Simulation summary

YSc₅Pd₄ in P4/mmm, No. 123 | r²SCAN | electronic DOS at the Fermi energy 0.78 per eV per atom
Mn8Si in Fmm2 | r²SCAN | electronic DOS at the Fermi energy 0.65 per eV per atom